Calculated properties

| Compound | Space group | Functional | Calculated minimum direct band gap [eV] |
|---|---|---|---|
| Li2TcO3F3 | P31m | r²SCAN | 3.26 |